Compound & Space group & Method & CBM effective mass [mₑ] \\
\hline
AuSbO2 & C2/m & MGGAC & 0.79 \\